Task: estimate the PBEsol0 result for Mg3Cd3Se5Te (P3m1).
Answer: calculated Eg 1.92 eV

Q: What does PBEsol give for MnCo7 (Fm-3m) (+1% biaxial strain in the (110) plane, other dimensions held) (remark: doubtful)?
A: The DOS near EF (about ±0.2 eV) is 1.363 states/eV per atom, the spin polarization near the Fermi level is -33.58 % and the mean in-plane normal stress in the tension-positive convention is 3.997 GPa.

Q: What does r2SCAN give for Co3Pt3Cu (Cm) (remark: doubtful: it includes the strain energy of another functional's geometry)?
A: The formation energy per atom is -0.06 eV per atom.

Q: What does SevenNet-l3i5+D3(BJ) (machine-learned potential) give for Hf2TeSH2Br2 (Pm)?
A: The incompressibility is 63 GPa.